DFT results

Task: estimate the rev-vdW-DF2 result for a sheet of SnGeS4 (space group I41/a) (2 layers).
Answer: ionization potential 5.71 eV

Q: What does PW91 give for the (10-10) surface of Ge3Si (space group P6_3mc, #186) (hydrogen-terminated film, 3.5 Å thick)?
A: The ionization potential is 4.97 eV.

Q: What does LDA give for the (110) surface of magnesium metavanadate (space group C2/m, #12) (film thickness 9.8 Å)?
A: The ionization potential is 7.63 eV.

Task: estimate the LDA result for a 2D sheet of gallium monotelluride (space group R3m, #160) (4-layer-thick film) (remark: doubtful).
Answer: ionization potential 4.86 eV
Measurements on GaTe (C2/m) find an ionisation energy of 4.95 eV.

Q: What does PBEsol give for a (101)-oriented film of bismuth oxytelluride (thickness ≈ 8 Å, indices referred to the ordered cell, La substituted for the outermost Bi)?
A: The ionization potential is 2.41 eV.

Task: estimate the PBE result for the (11-20) surface of SnGeTe2 (space group R3m, #160) (film thickness 6.4 Å).
Answer: ionization potential 4.31 eV

Task: estimate the rSCAN result for a 2D sheet of Mo4SeS3Te4 (remark: doubtful).
Answer: ionization potential 6.06 eV

Q: What does HSEsol give for the (11-20) surface of In3PAs2 (space group P3m1) (6.4 Å film)?
A: The ionization potential is 5.45 eV.